DFT results

AlNiPt2 [P4/mmm] by HSE06 (remark: doubtful: the cell and its end members may not have kept one structure) → excess enthalpy over a mechanical mixture of P4/mmm NiPt and P4/mmm AlPt -133.9 meV/atom
Hf2TaMo3 [P4mm, #99] by GGA-PBEsol (remark: without LO-TO splitting) → ω_max(Γ) 262 cm^-1
MgAlNS [P4/mmm, #123] by LAK → conduction-band effective mass 0.14 mₑ
ZnVF6 [P312, #149], keeping the ZnNbF6 lattice by GGA-PBEsol → magnetic moment 0.12 μ_B/atom